compound, symmetry, case, theory, result
Sc₆GeTe₃Se₂, C2/m, -, GGA-PBEsol, mass per unit volume 5.523 g/cm³; average distance from each atom to its closest neighbor 2.722 Å; a 6.818 Å; cell parameter along the b axis 11.80 Å; c-axis length 6.978 Å; angle between the a and c axes of the conventional cell 109.0 deg
Ta7Co, Pm-3, +0.75% biaxial strain in the (001) plane, r²SCAN, mass per unit volume 15.74 g/cm³; average distance from each atom to its closest neighbor 2.641 Å; shortest Co nearest-neighbour distance 2.875 Å; maximum first-shell Co–neighbour separation r_max 2.906 Å; out-of-plane strain normal to (001) -0.648 %